r2SCAN+rVV10 gives MoTeS on MoSeTe (remark: unreliable, as it has next to no gap) a binding energy of 18.2 meV/Å², a spacing of 3.59 Å and an interface dipole of 0.237 eV.

r2SCAN+rVV10 gives a HfS2/MoSeS van der Waals heterostructure a binding energy of 15.5 meV/Å², a spacing of 3.34 Å and an interface dipole of -0.00278 eV.

r2SCAN+rVV10 predicts that a MgAl2S4/In2Se3-oct van der Waals heterostructure (remark: unreliable, as it has next to no gap) has a binding energy of 12.2 meV/Å², a spacing of 3.57 Å and an interface dipole of -0.484 eV.

r2SCAN+rVV10 predicts that a ZrS2/MoTeSe van der Waals heterostructure has a binding energy of 15.8 meV/Å², a spacing of 3.35 Å and an interface dipole of 0.115 eV.

r2SCAN+rVV10 gives PtSeS on Mo0.25W0.75Te2 a binding energy of 16.1 meV/Å², a spacing of 3.58 Å and an interface dipole of 0.227 eV.

r2SCAN+rVV10 predicts that a BiTeI/MgAl2S4 van der Waals heterostructure has a binding energy of 11.0 meV/Å², a spacing of 3.62 Å and an interface dipole of 0.0445 eV.

r2SCAN+rVV10 gives Mo0.75W0.25Se2 on PtSeTe a binding energy of 15.9 meV/Å², a spacing of 3.66 Å and an interface dipole of 0.0922 eV.

r2SCAN+rVV10 predicts that an In2Se3-up/GaS van der Waals heterostructure has a binding energy of 12.1 meV/Å², a spacing of 3.65 Å and an interface dipole of 0.0933 eV.

r2SCAN+rVV10 gives a PtTeS/PtTe2 van der Waals heterostructure (remark: unreliable, as it has next to no gap) a binding energy of 17.2 meV/Å², a spacing of 3.28 Å and an interface dipole of 0.687 eV.

r2SCAN+rVV10 predicts that a PbFI/ZrSeS van der Waals heterostructure has a binding energy of 11.2 meV/Å², a spacing of 3.56 Å and an interface dipole of -0.144 eV.